- RuZnGa2 in P4/mmm: DFT-HSE06 average DOS within approximately ±0.2 eV of the Fermi level 0.391 states/eV per atom, mean magnitude of the group velocity on the Fermi surface 6.497 10⁵ m/s
- rock salt BaO in Fm-3m, +1.2% (001) biaxial strain: SevenNet-l3i5 (machine-learned potential) ΔE vs. the undeformed cell 2.388 meV/atom, average of the two in-plane principal stresses (tension taken as positive) 1.401 GPa